[HSE06] Zr2Ti3Ge4 (space group P21/c): theoretical band gap = 0.00 eV
[MACE-MPA-0 (machine-learned potential)] CaZn4Al2 (space group I4/mmm): lowest Γ-point phonon frequency excluding acoustic modes (imaginary reported as negative) = 75.33 cm⁻¹
[PBEsol] CeIrGe3 (space group I4mm), Al substituting for Ge (4-fold site), 1 in 15: lattice parameter along the a axis = 4.351 Å, c lattice constant = 10.05 Å, avg. dopant–NN distance (4 neighbors) = 2.566 Å, volumetric strain based on volume per atom = -0.142 %
[v2-sregTM] VTa2NbC4 (space group I-4m2), neutral point defect Va(Nb), supercell of 32 atoms: DOS within ~0.4 eV of E_F = 0.361 states/eV per atom
[HSE06] Sc5BiSe4 (space group Immm), neutral point defect V(Se) (site 2 of 2), supercell of 30 atoms: DOS within ~0.4 eV of E_F = 0.468 states/eV per atom
[LDA] dizirconium carbide (11-20) (space group R-3m), 6.6 Å thick film: DOS within ~0.2 eV of E_F = 1.069 states/eV per atom
[r2SCAN+rVV10] RaSr2F6 (100) (space group I4/mmm), 6.3 Å thick film: surface energy per unit area = 0.65 J/m2
[BEEF-vdW] Ta5Pt (010) (space group Cmmm), 20.2 Å thick film: work function φ = 4.83 eV
[SCAN] SnGeBi2Te5 (space group R3m), point defect Cl(Te) (next to 6 Bi), substituted fraction x = 1/20 (remark: doubtful: it includes the strain energy of another functional's geometry): substitution energy = -0.58 eV
[Stillinger-Weber (force field)] ordered Cd0.5Hg0.5S (space group Fdd2): average volume per atom = 25.0 Å³/atom
[r2SCAN] La3Pd3Ge (space group Imm2): formation enthalpy = -0.89 eV per atom
[r2SCAN+rVV10] ZnPbF6 (10-10) (space group R-3), 7.6 Å thick film (remark: doubtful: it includes the strain energy of another functional's geometry): surface energy per unit area = 0.82 J/m2
[HISS] Mn3Fe4 (space group C2/m), (100) surface, 8.0 Å film: theoretical band gap = 0.00 eV
[HSE06] TiRuIrSn (space group I-4m2), point defect Bi(Sn), substituted fraction x = 1/8: DOS within ~0.4 eV of E_F = 0.248 states/eV per atom
[HSE06] Ti6Ta2Mo (0001) (space group P-3), 8.4 Å thick film: theoretical band gap = 0.00 eV
[LDA] CdP2 (space group Pna21), Te substituting for P (site 2 of 2), 1 in 16: substitution energy = 1.39 eV
[PET-OMat-S (machine-learned potential)] MgFeRhPt (110) (space group F-43m), 6.4 Å thick film: surface energy per unit area = 1.51 J/m2
[WC] B20 NiSi (space group P213), Pb substituting for Ni, 25% Pb: DOS within ~0.4 eV of E_F = 0.508 states/eV per atom
[PBEsol] Ba2Au4AlGe3 (space group P-4m2): DOS within ~0.4 eV of E_F = 0.459 states/eV per atom
[r2SCAN] Ta2NiAl3 (space group P63/mmc): formation enthalpy = -0.54 eV per atom
[r2SCAN] MgLaPd2Zn (space group I-4m2), neutral point defect V(Mg), supercell of 25 atoms: average outward relaxation of the first-neighbor shell around the defect = -0.060 Å, maximum host-atom displacement = 0.101 Å
[HSE06] ZrRh3Zn2 (space group P-3m1), (10-10) surface, 7.5 Å film: work function φ = 3.91 eV
[HSE06] Ru2CuAl3 (space group P4/mmm), neutral point defect Al(Cu), 24-site supercell, all Δμ = 0 relative to the elemental phases (remark: doubtful: it includes the strain energy of another functional's geometry): defect formation enthalpy ΔH_f = 0.39 eV
[WC] HfPd4Zn5 (110) (space group P4/mmm), 8.7 Å thick film: DOS within ~0.2 eV of E_F = 0.494 states/eV per atom
[LDA] chromium silicon telluride (space group R-3), ultrathin sheet, N = 2 layers (remark: doubtful: the k-points may have missed a band edge, or a crossing of bands): electron affinity = 4.71 eV
[BEEF-vdW] Sr4N2BrI (space group R-3m), neutral point defect V(Sr) (site 2 of 2), supercell of 32 atoms: theoretical width of the largest electronic gap close to E_F = 1.642 eV, theoretical HOMO-LUMO gap = 0.000 eV
[r2SCAN] CaLaPdAu, (110) slab, thickness ≈ 10 Å, Ni substituted for the outermost Au: DOS within ~0.2 eV of E_F = 0.730 states/eV per atom
[r2SCAN+D3(BJ)] monoclinic arsenic selenide (space group P21/c), point defect Co(As) (site 1 of 2), substituted fraction x = 1/16: substitution energy = 1.21 eV
[r2SCAN] Sc6Sn2S (space group P-3m1): average volume per atom = 22.0 Å³/atom
[MACE-MPA-0 (machine-learned potential)] Mg3IrGa3Ge2 (space group P31m), point defect Sb(Ge), substituted fraction x = 1/6: substitution energy = 0.01 eV
[PBEsol] CrCo5 (010) (space group Amm2), 7.4 Å thick film (remark: doubtful: the cells may be in different spin or electronic states, so their differences needn't come from the stated change): surface energy per unit area = 3.20 J/m2
[SevenNet-0 (machine-learned potential)] PtPdNi2 (space group R-3m): formation enthalpy = 0.02 eV per atom